Computed values

TaVNiPt (Pmmm) / r2SCAN / states at the Fermi level: 0.68 per eV per atom
Rh3PtIn4 (I4/mmm) / r2SCAN / interband ε2 (3 eV): 10 / interband ε2 (5 eV): 9.0
Y2Pt6Si (C2/m) / r2SCAN / formation energy: -1.15 eV per atom
AgVSe2 (Pbcm) / r²SCAN shifted to the HSE06 gap / refractive index at 589 nm (along a): 2.65 / refractive index at 589 nm (along b): 2.44 / refractive index at 589 nm (along c): 3.59
YZnGe (P6_3/mmc) / r2SCAN / mean Bader basin volume (Y): 16.2 Å³ / mean Bader basin volume (Zn): 17.7 Å³ / mean Bader basin volume (Ge): 26.4 Å³
Na2CrPa2Se6 (P-1) / r²SCAN+rVV10 / electron density of states mass: 7.5 m_e / effective density of conduction states at 300 K: 5.1e+20 per cm³ / distance to the next conduction band of its spin: 0.13 eV / hole density of states mass: 20 m_e / effective density of valence states at 300 K: 2.3e+21 per cm³ / distance to the next valence band of its spin: 0.08 eV
Ca4Sb2N (I4/mmm) / r²SCAN+rVV10 / nearest neighbours (Ca–N): 2.38 Å / nearest neighbours (Ca–Sb): 3.20 Å
Sc7GaS5 (Cmcm) / r2SCAN / volume: 18.6 Å³ per atom
La4BiSe3 (Pmmm) / r²SCAN+rVV10 / volume: 30.2 Å³ per atom
CsUCl4 (C2/c) / r²SCAN+U / electron effective mass: 0.35 electron masses
Rb3Zn2NiF9 (P-3m1) / r²SCAN+U / electrons per atom (filled shells, Rb 4p): 6.0 / band centre from the valence band top (filled shells, Rb 4p): -7.67 eV / electrons per atom (filled shells, Zn 3d): 10 / band centre from the valence band top (filled shells, Zn 3d): -3.47 eV / electrons per atom (filled shells, Ni 3d): 8.1 / band centre from the valence band top (filled shells, Ni 3d): -1.87 eV
TiPtSi (F-43m) / HSE06 / calculated band gap: 1.67 eV
FrLiCdPo2 (I-4m2) / r²SCAN+rVV10 shifted to the HSE06 gap / refractive index at 589 nm (across c): 2.96 / refractive index at 589 nm (along c): 2.88
LiMnOsO6 (C2) / r²SCAN shifted to the HSE06 gap / calculated onset above band gap: 0.02 eV / onset of direct absorption at 10 per μm: 1.72 eV / direct absorption at 589 nm: 7.2 per μm / efficiency of an ideal solar cell 0.5 μm thick by direct absorption: 29.2 %
AgAuF3 (Pmmn) / r2SCAN / electron mass (along c): 0.21 m_e / electron mass (along b): 1.6 m_e / electron mass (along a): 7.8 m_e
C8H14O4 (P2_1/c) / r²SCAN+rVV10 / electron mass (along b): 3.7 m_e / electron mass (at 8° from c): 7.8 m_e / electron mass (at 8° from the normal to the bc plane): 14 m_e
LaY3Se6 (P2_1/m) / r²SCAN+rVV10 / mean Bader charge (La): 1.85 e / mean Bader charge (Y): 1.97 e / mean Bader charge (Se): -1.29 e
Ag2OsCl6 (R-3) / r²SCAN+rVV10 / nearest neighbours (Os–Cl): 2.33 Å / nearest neighbours (Ag–Cl): 2.55 Å
Ba2Pt2Zn (Fdd2) / r2SCAN / states at the Fermi level per eV per atom of its element (Ba 5d): 0.52 / states at the Fermi level per eV per atom of its element (Pt 5d): 0.14 / states at the Fermi level per eV per atom of its element (Zn 3d): 0.007
K4TlNp3O12 (Im-3m) / r²SCAN+U / sizes of spin moments (with spin-orbit coupling, Np): 1.02 μB
WO(PO4) (P2_12_12_1) / r²SCAN+U / Curie temperature: 34 K / mean field temperature: 146 K / Curie Weiss temperature: 146 K / magnon bandwidth: 151 meV
UBe13 (uranium beryllide) (Fm-3c) / r2SCAN / elastic constant (C11): 305 GPa / elastic constant (C12): 19.7 GPa / elastic constant (C44): 131 GPa; vs expt.: C11 = 265 GPa (298 K, inelastic neutron scattering), C44 = 134 GPa (298 K, inelastic neutron scattering)
Sr2Ni3RhAs4 (P-4m2) / r2SCAN / electrons per atom (filled shells, Ni 3d): 8.9 / band centre from the Fermi level (filled shells, Ni 3d): -2.10 eV / electrons per atom (filled shells, Rh 4d): 8.5 / band centre from the Fermi level (filled shells, Rh 4d): -2.75 eV / electrons per atom (filled shells, As 4s): 1.7 / band centre from the Fermi level (filled shells, As 4s): -11.56 eV
Mn2F7 (C2/m) / r²SCAN+U / calculated band gap: 0.57 eV